Computed values

Crystal & Symmetry & System & Method & Remark & Result \\
\hline
InGaZnO4 (R3m) with Br on 1.56% of the O sites (7.7×10²⁰ cm⁻³) & - & crystal with Ga and Zn in separate layers, periodic array of neutral dopants, site beside 1 Ga and 3 Zn, at the undoped r2SCAN lattice, no spin-orbit coupling & LAK on r2SCAN geometries & not checked against measurements & ε$_F$ − ε$_c$ for the undoped host with a jellium background at matched electron concentration 0.973 eV \\
zinc-blende ZnSe & F-43m & Co on Zn's site, in its lowest form at each charge & HSE & not checked against measurements & triply degenerate eigenvalue of the elastic dipole tensor (q = 0, > 0 for dilatation of the crystal) -0.4 eV \\
F at the coincidence-site interface formed by Cu(111) and 3C-SiC($\bar{1}$$\bar{1}$$\bar{1}$) with C termination & - & one impurity atom per 0.72 nm², near-coincidence match of 13:9 surface cells, in-plane rotation 13.9°, misfit accommodated by straining SiC -1.4% and -1.4% & r²SCAN & not checked against measurements; an idealized interface, with no sites tried inside the SiC; includes a transfer of charge that parted faces wouldn't have & free-surface segregation energy of a substitutional solute in bulk copper, segregated to the SiC fracture surface (negative if bound) -2.47 eV \\
clean Ag(111) & - & ordered monolayer of the phosphonic acid C11H23O3P (R-PO(OH)2 → RPO3H* + ½ H2, R = undec-10-enyl) & r2SCAN+rVV10 on rev-vdW-DF2 geometries & this kind of calculation missed its lab check & grafting density σ with minimum energy per molecule (σ = 3.47, 3.97 or 4.63) 3.97 molecules/nm² \\
amorphous In-Zn oxide (In:Zn = 5:1) & - & In atom (bonded to 6 O; 2.44 Å from the defect) at interstitial H (charge +1; as a hydroxyl; nearest metals Zn at 2.3 Å, In at 2.4 Å, In at 2.4 Å, In at 2.6 Å and In at 3.7 Å) & LAK on r2SCAN geometries & such values missed their lab check, which had only other elements; a learned potential made the glass & ¹¹⁵In C_Q 217 MHz \\
In-Ga-O in the amorphous phase (In:Ga at. ratio 3:1) & - & O atom (bonded to 3 In; 2.84 Å from the defect) at an O vacancy (charge 0; the missing O was bonded to 4 In; nearest metals In at 1.5 Å, In at 2.2 Å, In at 2.2 Å, In at 2.5 Å and In at 3.7 Å) & LAK on r2SCAN geometries & such values missed their lab check; a learned potential made the glass & ¹⁷O quadrupole coupling C_Q (eQV_zz/h) 4.81 MHz \\
decomposition of surface-bound CO to surface-bound carbon and oxygen atoms on aluminum/cobalt-terminated CoAl(110) & - & - & optB88-vdW//rev-vdW-DF2 & not checked against measurements & ΔE$_r$ (each adsorbed species calculated separately) 0.19 eV \\
NbCl$_5$ on unpassivated CoSi$_2$(111), Si-Co-Si trilayer-terminated & - & coverage 0.91 per nm², reacted: split into NbCl3 (on Co and Si) and 2 × Cl (on Si), 2 Nb-Cl bonds opened & rev-vdW-DF2 & not checked against measurements; other products may be lower & reactive adsorption energy relative to the gas-phase molecule (negative = exothermic) -2.57 eV \\
amorphous SiO$_2$ with a surface OH density of 4.1 nm⁻² & - & band of the Si-O stretch of OH bonded to Si (mixed with the motion of the slab's own bonds; 4 modes per cell) at the reacting site before the step O-H* + SiMe3(NC4H8) → O-SiMe2(NC4H8)* + CH4, in-plane cell area of 1.5 nm² & rev-vdW-DF2 & one small patch, and a learned potential made the glass & d$_{avg}$ of the bonds involved in the stretching mode 1.631 Å \\
gas-phase dissociation TeMe(NiPr2) → TeMe + NiPr2 & - & - & PBE0-D3(BJ)//ωB97X-D3(BJ) & not checked against measurements & bond cleavage energy at 0 K 1.63 eV \\
amine-functionalized monoclinic HfO$_2$(001) bearing 3.8 bridging NH$_2$ and 3.8 bridging OH groups per square nanometer & - & N atom (bonded to 2 C and Hf, and to Hf of the surface) of intact adsorbed Hf(NMe2)4, coverage 0.95 × 10¹⁴ cm⁻² & r2SCAN ΔSCF on r2SCAN+rVV10 geometries & its lab check passed, but had no case like this; the surface is metastable, as it has a lower form; at best metastable, as a reacted form is lower & N 1s BE (vs. E$_{vac}$ of the adsorbate-free surface, one-point calibration to experiment) 401.82 eV \\
the aqueous cleavage of the Si-N bond of Si(NHSiH3)(NH2)2-NHSiH3 (a cluster model of silicon nitride) by HO2⁻ (keeping its O-O bond) & - & 3 further explicit waters, etchant at 1 mol/L, an alternative to the lowest path found, associative path & ωB97M-V/SMD//B3LYP-D4 & this method missed its lab check; ωB97M-V's Si-N barriers are far below those from measured etch rates & effective activation Gibbs energy at 25 °C (maximum rise above the lowest preceding minimum, reactants included) 62.0 kJ/mol \\
Ge(001)-(2×1)-F surface & - & reaction H(g) + F* → HF(g) (abstraction by a radical) at a surface Ge atom, A = 2.56 nm² per surface cell & r2SCAN+rVV10 & - & change in zero-point energy from the separated reactants to the separated products 0.19 eV \\
non-crystalline In–Ga–Zn oxide with [In]:[Ga]:[Zn] = 1:4:1 & - & Ga atom (neighbours O at 1.83, 1.89 and 1.91 Å; H at 1.55 Å; nearest metal Zn at 3.12 Å; 1.55 Å from the defect) at an O vacancy with one H 2.5 Å away (charge +1; as H on metal; the missing O was bonded to 3 Ga; the metals nearest to the vacant site are Ga at 1.8 Å, Ga at 2.2 Å, Ga at 2.3 Å, Zn at 2.8 Å and Ga at 3.1 Å) & HSE06 ΔSCF on r2SCAN geometries & not checked against measurements; a learned potential made the glass; without the cell's charged background, about 0.2 eV higher per unit of positive charge & Ga 2p core-level shift (CLS) from the mean Ga binding energy in the pristine film -0.29 eV \\
oxidation of the Si–C bond of the SiC or SiCO cluster model Si(OH)F$_2$–CH$_2$SiH$_3$ by CH₃C(O)OOH (aq) & - & stepwise oxidation mechanism, 3 additional explicit waters, etchant concentration 1 mol/L & ωB97M-V/C-PCM//B3LYP-D4 & this method missed its lab check; probably too high, as this functional overestimates saddles with a long O-O bond & Gibbs energy of the third transition state relative to the separated reactants (C-O forms, Si-C breaks and O-O breaks, 25 °C) 130.8 kJ/mol \\
reaction Al(EtCp)(CH3)* → Al(CH3)* + (EtCp)* on Al-terminated NiAl(100) & - & - & harmonic transition-state theory on optB88-vdW//rev-vdW-DF2 & the same calculation in rev-vdW-DF2 missed its lab check on barriers; an adsorbate's ring lies on the surface, and has nearly left its metal & decadic logarithm of the forward rate coefficient in s⁻¹ at 200 °C 9.2; decadic logarithm of the forward rate coefficient in s⁻¹ at 300 °C 10.0; decadic logarithm of the forward rate coefficient in s⁻¹ at 400 °C 10.6 \\
ordered Hf$_{0.5}$Zr$_{0.5}$O$_2$ & Pc & pair made of Ga on the Hf site and W on the Hf site ($\mathrm{Ga_{Hf}}$–$\mathrm{W_{Hf}}$), polar orthorhombic phase, Hf and Zr in alternate (001) planes, charge 0, spin 1/2, about C1 symmetry, nucleus: W with 7 O at 1.89 to 2.28 Å, part of the defect and with the most spin & HSE & transition-metal guests' couplings missed their lab check; much of the isotropic part may be the PAW potential's error; the PAW potential made test molecules' isotropic parts too large; the orbital term is left out, and may be large; the isotropic part lacks core polarization; in a test radical the isotropic part was over 25% off the all-electron value & ¹⁸³W hyperfine tensor principal value of smallest magnitude -134 MHz; ¹⁸³W A-tensor principal component with the second-largest absolute value -152 MHz; ¹⁸³W principal hyperfine coupling constant of largest magnitude -250 MHz \\
lone S ad-atom on Rh(100) & - & - & r2SCAN+rVV10 & the program warned about an electronic state & shortest interatomic distance to Rh at the top of the lowest hopping barrier 2.18 Å; vertical distance above the clean surface's outermost atom at the saddle of the minimum-barrier hop 1.73 Å; Bader charge at the saddle point of the lowest-barrier hop -0.31 e; adatom spin moment magnitude (Hirshfeld) at the lowest-barrier hopping saddle point 0.00 μ_B \\
(2×1)-O phase on Mo(110), with half a monolayer of O in threefold hollow sites & - & one impact of a neutral 15 eV Ar atom, θ = 0°, impact point 0.1 Å from the topmost atom, O, trajectory 0.10 Å from O sitting 1.1 Å above the top and 1.65 Å from top-level Mo, T = 0 K, depth measured downward from the host's top atom, negative above it & r2SCAN molecular dynamics & one trajectory, not a mean & ΔPE at 94.7 fs 8.78 eV; ΔPE at 115.7 fs 8.79 eV; ΔPE at 136.7 fs 9.28 eV; ΔPE at 157.7 fs 6.92 eV; ΔPE at 200.3 fs 5.74 eV; ΔPE at 284.2 fs 6.58 eV \\
the reaction CoH(PF3)4* → Co(PF3)4* + H* on Co/Si-terminated CoSi(100) precovered with 12.8 Si per nm² & - & 1.56 nm² cell & r2SCAN+rVV10//rev-vdW-DF2 & the same calculation in rev-vdW-DF2 missed its lab check on clean surfaces' barriers; no saddle was found on the path; the slab's lower magnetic state isn't used; the clean surface's cell may differ in width; the clean surface's value is doubtful & change in energy of the proposed path's highest point on going from the clean to the covered surface, both measured from the gas 0.52 eV \\
GaAlSb2 & P-4m2 & Mo on Al's site, an ordered alloy & HSE & - & highest stable charge q 1 e; lowest stable defect charge state -1 e \\
hydroxylated rutile-SnO$_2$(110) carrying 4.7 terminal OH nm⁻² and 4.7 bridging OH nm⁻² & - & reaction O-H* + In(acac)3 → O-In(acac)2* + Hacac (first ligand exchange), A = 1.29 nm² per surface cell & rev-vdW-DF2//r2SCAN+rVV10 & not checked against measurements; sensitive to the slab's thickness & E$_{ads}$ before reaction (negative = bound) -1.15 eV; ΔE$_{rxn}$ from the separated reactants to the separated products -0.44 eV; overall reaction energy at the best site found, separated reactants to separated products -0.61 eV; energy of reaction from isolated reactants to adsorbed products, before any product desorbs -1.10 eV; product desorption energy 0.65 eV \\
hafnon (hafnium orthosilicate) & - & pair made of P on the Si site and P on the Si site ($\mathrm{P_{Si}}$–$\mathrm{P_{Si}}$), charge +1, spin 1/2, about C1 symmetry, nucleus: P with 4 O at 1.60 to 1.68 Å, part of the defect and with the most spin & r2SCAN on HSE06 geometries & this charge is never the stable one & net spin within the atom's Voronoi cell 0.478 electrons \\
α-gallium(III) nitride & - & pair made of Be on the Ga site and a missing Ga atom ($\mathrm{Be_{Ga}}$–$\mathrm{V_{Ga}}$), spin-polarized, total moment 3 μB at charge state -1 and 2 μB at charge state -2, not the lowest-energy structure but a metastable one at charge state -2 & HSE & the spin is unsure & (2-/-) level relative to the valence band maximum 1.74 eV; (2-/-) level's depth below the conduction band minimum 1.47 eV \\
4H-carborundum & - & pair made of Ga on the Si site and Mg on the Si site ($\mathrm{Ga_{Si}}$–$\mathrm{Mg_{Si}}$), 4H polytype, charge -1, spin 1, on the hexagonal site of Si and the quasi-cubic site of Si, about C1 symmetry, nucleus: Si with 4 C at 1.81 to 1.89 Å, 1.81 Å from the atom with the most spin & HSE & the ground state is unsure & net spin within the atom's Voronoi cell 0.004 electrons; s-orbital spin population in the atom's PAW sphere -0.004 electrons; p-projected spin magnetization within the atom's PAW sphere -0.007 electrons; d-orbital spin population in the atom's PAW sphere 0.011 electrons \\
TiO$_2$(001) (anatase, initially bare) after HF adsorption to a surface coverage of 10.9 per square nanometer & - & reaction HF(g) → HF(surface, split or whole), surface area of 1.28 nm² per cell & HSE06//r2SCAN+rVV10 & not checked against measurements; a rebuilt layer, which a real surface needn't reach; the starting surface has a lower form & integral reaction energy at this coverage, averaged from zero coverage -1.28 eV; average reaction energy from 7.0 per nm² to this coverage -0.93 eV \\
clean Cu(100) & - & band of the antisymmetric Cu-N stretch of N bonded to two C and two Cu (mixed with the skeletal bend at N bonded to two C and two Cu; one mode per cell) at the reacting site after the step SiMe3(NMe2) → SiMe3* + NMe2*, in-plane cell area of 1.0 nm² & GGA-PBEsol & not checked against measurements; the product may have lower forms & surface-normal component of the infrared intensity per cell 0.0 km/mol \\
a-InGaZnO$_4$ (cooling rate 3 K/ps) & - & In atom (neighbours O at 2.06, 2.14, 2.17, 2.25, 2.27 and 2.37 Å; nearest metal Zn at 2.96 Å; 5.86 Å from the defect) at an O vacancy holding one H (charge 0; as H on metal; the missing O was bonded to 3 Ga; nearest metals Ga at 1.7 Å, Ga at 1.9 Å, Ga at 2.2 Å, Ga at 3.0 Å and Zn at 3.4 Å) & r²SCAN & a learned potential made the glass; this form is never the stable one in HSE06 & s-orbital spin population in the atom's PAW sphere 0.002 electrons; p-projected spin density integrated over the atomic PAW sphere 0.002 electrons; d-projected spin population within the atomic PAW sphere 0.001 electrons \\
polar Pca2_1 Hf$_{0.5}$Zr$_{0.5}$O$_2$(001) slab between the (110) faces of two tungsten electrodes shorted together & - & 8 cation planes thick, ordered alloy, bcc W strained to fit the film, abrupt single-domain model, polarization counted from cubic fluorite, with 1/2 H added for each outermost cation at its top interface, at the top electrode & TASK on r2SCAN+rVV10 geometries & the same calculation in r2SCAN+rVV10 missed its lab check; includes any change in the interface's bonding & change in electron Schottky barrier height on polarization reversal (P away from minus toward the electrode) -0.10 eV \\
gas-phase dissociation Ru(NH2)(hfac)(CO)2⁺ → Ru(hfac)(CO)2 + NH2⁺ & - & hfac: hexafluoroacetylacetonato & ωB97M-V//ωB97X-D3(BJ) & not checked against measurements & ΔE of dissociation at 0 K 5.30 eV \\
Au atom dissolved interstitially in amorphous HfSiO$_4$ & - & defect charge -1, energetically preferred site of each cell, arithmetic mean over cells & r²SCAN & a learned potential made the glass & Bader effective charge of Au, positive for electron loss -0.55 e; total magnetic moment 0.0 μ_B \\
non-crystalline In–Ga–Zn oxide with [In]:[Ga]:[Zn] = 4:2:3 & - & O atom (bonded to 3 In; 2.94 Å from the defect) at an O vacancy holding one H (charge -1; as H on metal; the missing O was bonded to 2 In and 1 Ga; nearest metals In at 1.8 Å, In at 1.8 Å, Ga at 2.1 Å, In at 3.1 Å and Ga at 3.2 Å) & r²SCAN & such values missed their lab check; a learned potential made the glass; it may ionize in a larger cell; metals trap two of the electrons, and in HSE06 such forms are almost never as stable as charge +1 & ¹⁷O quadrupole coupling C_Q (eQV_zz/h) 5.08 MHz; asymmetry η$_Q$ of the quadrupole coupling tensor 0.42 \\